Computed values

## monoclinic HfO₂, erbium at the hafnium position
r2SCAN with HSE06 band edges + a polaron self-interaction correction results
remark: a charge may not be stable; this method missed its lab check on levels
zero phonon line (electron capture at charge 0): 4.91 eV
relaxation energy (electron capture at charge 0): 1.05 eV
mean phonon energy (electron capture at charge 0): 48 meV
lower bound on the Huang Rhys factor (electron capture at charge 0): 21.8
classical barrier to nonradiative capture (electron capture at charge 0): 3.53 eV
emission width at 300 K (electron capture at charge 0): 0.62 eV

## zinc-blende CdS [F4̄3m], tungsten in an interstitial position
DD-RSH-CAM results
remark: a lower state may be missing; this method missed its lab check on levels
zero phonon line (hole capture at charge +2): 1.47 eV
relaxation energy (hole capture at charge +2): 1.88 eV

## ZrO₂ [P4₂/nmc], manganese at the zirconium position
r2SCAN with HSE06 band edges results
remark: this method missed its lab check on levels
zero phonon line (hole capture at charge -2): 2.96 eV
relaxation energy (hole capture at charge -2): 1.27 eV
mean phonon energy (hole capture at charge -2): 44 meV
lower bound on the Huang Rhys factor (hole capture at charge -2): 28.7
classical barrier to nonradiative capture (hole capture at charge -2): 0.57 eV
emission width at 300 K (hole capture at charge -2): 0.67 eV

## 4H-SiC [P6₃mc], rhodium at the silicon position, at the 2b Wyckoff position with 4 C nearest neighbours, average distance 1.89 Å
HSE results
zero phonon line (hole capture at charge 0): 1.58 eV
relaxation energy (hole capture at charge 0): 0.33 eV
mean phonon energy (hole capture at charge 0): 86 meV
lower bound on the Huang Rhys factor (hole capture at charge 0): 3.8
classical barrier to nonradiative capture (hole capture at charge 0): 1.18 eV
emission peak if radiative (hole capture at charge 0): 1.25 eV

## tungstenite (WS₂) [P6₃/mmc], lanthanum at the tungsten position
DD-RSH-CAM results
remark: the carriers may be the host's own; not converged with the cell's size; this method missed its lab check on levels
zero phonon line (electron capture at charge 0): 1.26 eV
relaxation energy (electron capture at charge 0): 0.02 eV
emission peak if radiative (electron capture at charge 0): 1.24 eV
emission width at 300 K (electron capture at charge 0): 0.08 eV

## trigonal YOF, molybdenum in an interstitial position
HSE results
remark: a lower state may be missing; this method missed its lab check on levels
zero phonon line (hole capture at charge +1): 4.15 eV
relaxation energy (hole capture at charge +1): 1.24 eV
mean phonon energy (hole capture at charge +1): 48 meV
lower bound on the Huang Rhys factor (hole capture at charge +1): 25.8
classical barrier to nonradiative capture (hole capture at charge +1): 1.70 eV
emission peak if radiative (hole capture at charge +1): 2.91 eV

## cubic diamond (C), silicon in an interstitial position
r2SCAN with HSE06 band edges results
remark: a lower state may be missing; not converged with the cell's size
zero phonon line (hole capture at charge -1): 2.98 eV
relaxation energy (hole capture at charge -1): 0.37 eV
mean phonon energy (hole capture at charge -1): 124 meV
lower bound on the Huang Rhys factor (hole capture at charge -1): 3.0
classical barrier to nonradiative capture (hole capture at charge -1): 4.65 eV
emission width at 300 K (hole capture at charge -1): 0.51 eV

## ferroelectric LiNbO3 [R3c], interstitial Ni
DD-RSH-CAM results
remark: a lower state may be missing; a charge may not be stable; this method missed its lab check on levels
zero phonon line (electron capture at charge +3): 4.66 eV
relaxation energy (electron capture at charge +3): 1.24 eV
mean phonon energy (electron capture at charge +3): 61 meV
lower bound on the Huang Rhys factor (electron capture at charge +3): 20.6
classical barrier to nonradiative capture (electron capture at charge +3): 2.35 eV
emission peak if radiative (electron capture at charge +3): 3.42 eV

## B-Nb2O5 [C2/c], interstitial Al
r2SCAN with HSE06 band edges + a polaron self-interaction correction results
remark: a lower state may be missing
zero phonon line (hole capture at charge +2): 3.45 eV
relaxation energy (hole capture at charge +2): 0.77 eV
mean phonon energy (hole capture at charge +2): 84 meV
lower bound on the Huang Rhys factor (hole capture at charge +2): 9.2
classical barrier to nonradiative capture (hole capture at charge +2): 2.34 eV
emission width at 300 K (hole capture at charge +2): 0.62 eV

## YAG (Y₃Al₅O₁₂) [Ia3̄d], lanthanum at the aluminum position, lattice site of multiplicity 16 and Wyckoff letter a, bonded to 6 O, bond lengths averaging 1.92 Å
HSE results
remark: a charge may not be stable
zero phonon line (electron capture at charge +1): 5.90 eV
relaxation energy (electron capture at charge +1): 1.50 eV
mean phonon energy (electron capture at charge +1): 65 meV
lower bound on the Huang Rhys factor (electron capture at charge +1): 23.1
classical barrier to nonradiative capture (electron capture at charge +1): 3.22 eV
emission peak if radiative (electron capture at charge +1): 4.40 eV

## HfSiO4 [I41/amd], Ta on Hf's site
HSE results
remark: this method missed its lab check on levels
zero phonon line (hole capture at charge 0): 4.78 eV
relaxation energy (hole capture at charge 0): 0.90 eV
mean phonon energy (hole capture at charge 0): 97 meV
lower bound on the Huang Rhys factor (hole capture at charge 0): 9.3
classical barrier to nonradiative capture (hole capture at charge 0): 4.16 eV
emission peak if radiative (hole capture at charge 0): 3.88 eV

## rhombohedral BaTiO₃ [R3m], argon in an interstitial position
DD-RSH-CAM results
remark: the carriers may be the host's own; a lower state may be missing; the guest may have taken a host atom's site; this method missed its lab check on levels
zero phonon line (electron capture at charge +3): 3.81 eV
relaxation energy (electron capture at charge +3): 1.33 eV
mean phonon energy (electron capture at charge +3): 118 meV
classical barrier to nonradiative capture (electron capture at charge +3): 1.16 eV
emission peak if radiative (electron capture at charge +3): 2.48 eV
emission width at 300 K (electron capture at charge +3): 0.94 eV

## InAl7N8 [Cm], La on Al's site, an ordered alloy, on the 2a site with 4 N neighbours at a mean 1.91 Å
DD-RSH-CAM results
remark: a charge may not be stable
zero phonon line (electron capture at charge +1): 4.30 eV
relaxation energy (electron capture at charge +1): 0.75 eV
mean phonon energy (electron capture at charge +1): 66 meV
lower bound on the Huang Rhys factor (electron capture at charge +1): 11.3
classical barrier to nonradiative capture (electron capture at charge +1): 4.20 eV
emission peak if radiative (electron capture at charge +1): 3.55 eV

## alpha-Si3N4 [P31c], interstitial C
HSE results
remark: a lower state may be missing; a charge may not be stable; this method missed its lab check on levels
zero phonon line (hole capture at charge -1): 3.10 eV
relaxation energy (hole capture at charge -1): 1.34 eV
emission peak if radiative (hole capture at charge -1): 1.76 eV
emission width at 300 K (hole capture at charge -1): 0.89 eV

## zinc-blende CdTe [F-43m], Sn on Te's site
r2SCAN+rVV10 with HSE06 band edges results
remark: may be too deep
zero phonon line (electron capture at charge +2): 1.03 eV
relaxation energy (electron capture at charge +2): 1.05 eV

## α-Al₂O₃ [R3̄c], cobalt at the aluminum position
r2SCAN with HSE06 band edges results
remark: this method missed its lab check on levels
zero phonon line (electron capture at charge +1): 6.50 eV
relaxation energy (electron capture at charge +1): 0.88 eV
mean phonon energy (electron capture at charge +1): 90 meV
lower bound on the Huang Rhys factor (electron capture at charge +1): 9.8
classical barrier to nonradiative capture (electron capture at charge +1): 8.98 eV
emission width at 300 K (electron capture at charge +1): 0.68 eV